isolated neutral In–Sb atom pair, lowest state identified, spin-unrestricted SCF by scalar-relativistic Hartree-Fock (remark: unlike r2SCAN's) -> net number of unpaired spins at a separation of 0.35 Å 2, net number of unpaired spins at a separation of 0.4 Å 2, net number of unpaired spins at a separation of 0.45 Å 2, net number of unpaired spins at a separation of 0.6 Å 4, net number of unpaired spins at a separation of 0.9 Å 2, net number of unpaired spins at a separation of 2 Å 2
isolated neutral Sc–Bi atom pair, lowest state identified, spin-unrestricted SCF by scalar-relativistic r2SCAN -> net number of unpaired spins at a separation of 2.4 Å 0.00
isolated neutral Sc–Te atom pair, lowest state identified, spin-unrestricted SCF by scalar-relativistic Hartree-Fock (remark: unlike r2SCAN's) -> net number of unpaired spins at a separation of 1.4 Å 3
isolated neutral Zr–In atom pair, lowest state identified, spin-unrestricted SCF by scalar-relativistic r2SCAN -> net number of unpaired spins at a separation of 0.7 Å 3, net number of unpaired spins at a separation of 0.8 Å 3, net number of unpaired spins at a separation of 0.9 Å 3, net number of unpaired spins at a separation of 1 Å 3, net number of unpaired spins at a separation of 1.1 Å 3, net number of unpaired spins at a separation of 1.2 Å 5
isolated neutral B–Cr atom pair, lowest state identified, spin-unrestricted SCF by scalar-relativistic ωB97M-V (remark: unlike r2SCAN's) -> net number of unpaired spins at a separation of 1.2 Å 1, net number of unpaired spins at a separation of 1.3 Å 1, net number of unpaired spins at a separation of 1.6 Å 3
an isolated pair of neutral Tc and Pd atoms, lowest electronic state found, spin-unrestricted by scalar-relativistic r2SCAN (remark: spin-contaminated, so the true ground state's may differ) -> net number of unpaired spins at a separation of 0.6 Å 3
isolated neutral Ne–Tl atom pair, lowest state identified, spin-unrestricted SCF by scalar-relativistic MP2 (remark: unlike r2SCAN's) -> net number of unpaired spins at a separation of 1.1 Å 1
an isolated pair of neutral Rh and Hf atoms, lowest electronic state found, spin-unrestricted by scalar-relativistic r2SCAN (remark: spin-contaminated, so the true ground state's may differ) -> net number of unpaired spins at a separation of 0.9 Å 1, net number of unpaired spins at a separation of 1.2 Å 1